Computed values

We ran DFT (r2SCAN) on a vacancy–Mg defect pair (VO–MgSi) in quartz (silicon dioxide) [No. 154] (defect charge of 0) (remark: such values missed their lab check; an unsure alignment) and found that its initial-state Si 2p core-level binding energy shift relative to the pristine crystal for an atom 4.3 Å from the defect center is -1.17 eV, its initial-state O 1s core-level binding energy shift relative to the pristine crystal for an atom 4.7 Å from the defect center is 0.68 eV, its initial-state Si 2p core-level binding energy shift relative to the pristine crystal for an atom 5.1 Å from the defect center is -1.13 eV, its initial-state ΔEB(Si 2p), defective minus perfect crystal, for a single atom 5.2 Å from the defect centre (lower signed value of 2 site types there) is 1.18 eV and its initial-state Si 2p core-level binding energy shift relative to the pristine crystal for an atom 5.2 Å from the defect center (higher value of 2 inequivalent site types at that distance) is 1.24 eV. When N on Si's site next to interstitial C in diamond cubic Si [Fd-3m] (charge +1) is calculated with DFT (r2SCAN) (remark: such values missed their lab check; one k-point can split like atoms by about 0.3 eV; the frozen core may make Si's shifts 10 to 20% too large), the initial-state Si 2p core-level binding energy shift relative to the pristine crystal for an atom 0.9 Å from the defect center is 1.98 eV, the initial-state Si 2p core-level binding energy shift relative to the pristine crystal for an atom 2.5 Å from the defect center is 1.01 eV, the mean initial-state Si 2p binding energy shift of 2 atoms at 2.7 Å from the defect centre, relative to the pristine crystal is 1.03 eV, the mean initial-state Si 2p binding energy shift of 2 atoms at 3.0 Å from the defect centre, relative to the pristine crystal is 0.94 eV, the initial-state Si 2p core-level binding energy shift relative to the pristine crystal for an atom 3.3 Å from the defect center is 0.60 eV and the average initial-state Si 2p core-level shift (CLS, binding-energy scale) from pristine bulk for 2 atoms in the shell 3.8 Å from the defect center, lower in value of the shell's 2 environments is 0.11 eV. When interstitial H next to interstitial O in 4H-SiC [P63mc] (4H polytype, charge -1) is calculated with DFT (r2SCAN) (remark: such values missed their lab check; the frozen core may make Si's shifts 10 to 20% too large), the initial-state Si 2p core-level binding energy shift relative to the pristine crystal for an atom 0.2 Å from the defect center is -0.92 eV, the mean initial-state Si 2p binding energy shift of 2 atoms at 2.7 Å from the defect centre, relative to the pristine crystal is -0.56 eV, the mean initial-state Si 2p binding energy shift of 2 atoms at 2.8 Å from the defect centre, relative to the pristine crystal is -0.44 eV, the initial-state Si 2p core-level binding energy shift relative to the pristine crystal for an atom 2.9 Å from the defect center is -0.25 eV, the mean initial-state Si 2p binding energy shift of 2 atoms at 3.6 Å from the defect centre, relative to the pristine crystal is -0.46 eV and the initial-state Si 2p core-level binding energy shift relative to the pristine crystal for an atom 3.8 Å from the defect center is -0.30 eV. We ran DFT (r2SCAN) on an O dopant on a N site (ON) in beta-silicon nitride [No. 176] (charge state +1, at the N site with 3 Si neighbors at 1.73 Å) (remark: such values missed their lab check; the frozen core may make Si's shifts 10 to 20% too large) and found that its mean initial-state Si 2p binding energy shift of 3 atoms at 1.8 Å from the defect centre, relative to the pristine crystal is 1.30 eV and its initial-state Si 2p core-level binding energy shift relative to the pristine crystal for an atom 3.4 Å from the defect center is 0.49 eV.